According to phonons alone in PBEsol, at 300 K, ScTiB4 (scandium titanium boride) (P6/mmm) has an electron mean free path λ (300 K) of 18.4 nm.